PBE0-D3(BJ)//ωB97X-D3(BJ) predicts that the gas-phase DEA reaction e⁻ + LiI → Li + I⁻ (remark: not checked against measurements) has a thermochemical onset at 0 K of 0.43 eV.